Crystal & System & Method & Remark & d$_{TS}$(Cl-Si), breaking bond [Å] & Absolute value of the transition-state imaginary frequency, frozen slab [cm⁻¹] & net adsorbate charge at the transition state from Bader analysis [e] & ZPE(TS) − ZPE(reactant state) [eV] \\
\hline
dissociation of adsorbed SiCl$_{4}$ into adsorbed SiCl$_{3}$ and Cl on CH$_{2}$CHCH$_{2}$-precovered Co/Si-terminated CoSi(100) (3.4 CH$_{2}$CHCH$_{2}$/nm²) & cell cross-section 1.17 nm^2 & rev-vdW-DF2 & the layer rearranges into a higher form than its reference, and a lower one may exist & 2.57 & 56 & -0.71 & -0.05 \\
*SiClI$_{3}$ → *SiI$_{3}$ + *Cl on Mo$_{5}$Si$_{3}$(110) (Si-terminated) & - & rev-vdW-DF2 & - & 2.65 & 124 & -0.84 & -0.03 \\